DFT results

Compound & Symmetry & Theory & ρλ figure of merit for basal-plane transport [10⁻¹⁶ Ω m²] & (ρλ)_c [10⁻¹⁶ Ω m²] \\
\hline
In$_3$Al & I4/mmm & PBEsol & 6.494 & 6.789 \\